First-principles data

surface reaction SiI3CH3_ads → SiI2CH3_ads + I_ads on single-crystal Mo(110)
functional: rev-vdW-DF2
remark: this method missed its lab check; it probably has a faster way to split; no saddle, as the path falls straight to the products; a reactant or product has no intact minimum; further bonds break past the saddle
energy of the proposed path's top relative to the gas-phase reactant: -1.21 eV